Formula & Functional & Remark & Reaction energy for separately adsorbed reactants and products [eV] \\
\hline
CH3N* → CH2N* + H* on Ru(0001) & r²SCAN+rVV10//rev-vdW-DF2 & not checked against measurements & -0.13 \\
MoOI2* → MoOI* + I* on Mo(111) & rev-vdW-DF2 & this method puts whole depositions too far uphill; a bond is so stretched that an adsorbate may be little more than its pieces & -0.19 \\